DFT results

Task: estimate the transition-state theory on optB88-vdW//r2SCAN+rVV10 result for the reaction [C2H3O2]* + Ru(PhEt)(Et-chd) → [C2H3O2]Ru(PhEt)* + Et-chd (Ru(PhEt)(Et-chd) = (1-ethyl-1,4-cyclohexadiene)(ethylbenzene)ruthenium) at a full inhibitor layer of acetic acid (bound by AcOH + NH2* → C2H3O2* + NH3; 4.3 per nm²) on amorphous Si3N4 with surface densities of 4.3 NH2 and 4.3 NH per nm² (1.16 nm² cell, gas at 10 Pa) (remark: not checked against measurements; crowded by its periodic images; from a constrained structure, not a true saddle; its edge-sharing tetrahedra may be unusually reactive; one patch of a glass that a learned potential made; the products lie above the transition state; the slab has a lower form; with estimated vibrations).
Answer: log10 of the net rate per site in s⁻¹, ignoring competing reactions (150 °C) -15.9, log10 of the net rate per site in s⁻¹, ignoring competing reactions (250 °C) -12.6 and log10 of the net rate per site in s⁻¹, ignoring competing reactions (350 °C) -10.5

Task: estimate the transition-state theory on optB88-vdW//r2SCAN+rVV10 result for the reaction O-H* + InMe3 → O-InMe2* + CH4 (InMe3 = trimethylindium) at a full inhibitor layer of (dimethylamino)trimethylsilane (bound by SiMe3(NMe2) + H* → SiC3H9* + C2H7N; 2.8 per nm²), less one molecule per cell, on amorphous SiO2 with 4.1 OH per nm² (1.45 nm² cell, gas at 10 Pa) (remark: not checked against measurements; one patch of a glass that a learned potential made; the slab has a lower form; with estimated vibrations).
Answer: log10 of the net rate per site in s⁻¹, ignoring competing reactions (150 °C) -1.3, log10 of the net rate per site in s⁻¹, ignoring competing reactions (250 °C) -1.5 and log10 of the net rate per site in s⁻¹, ignoring competing reactions (350 °C) -1.5